Within transition-state theory on r2SCAN+rVV10, the reaction MoCl5 → MoCl4* + Cl* at a full inhibitor layer of benzotriazole (bound by benzotriazole → C6H5N3*; 2.0 per nm²), less one molecule per cell, on bare Mo(110) surface (1.54 nm² cell, gas at 10 Pa) (remark: not checked against measurements; an upper limit; with estimated vibrations) is found to have a log10 of the reaction probability at 400 °C of 0.0.
Within transition-state theory on r2SCAN+rVV10, the reaction [C5H4N]* + Ru(EtCp)2 → EtCp* + [C5H4N]Ru(EtCp)* (Ru(EtCp)2 = bis(ethylcyclopentadienyl)ruthenium) at a full inhibitor layer of pyridine (bound by pyridine → C5H4N* + ½ H2; 4.5 per nm²), less one molecule per cell, on bare TiN(100) (1.78 nm² cell, gas at 10 Pa) (remark: not checked against measurements; a structure isn't fully relaxed; from a constrained structure, not a true saddle; with estimated vibrations) is found to have a log10 of the reaction probability at 250 °C of -56.8.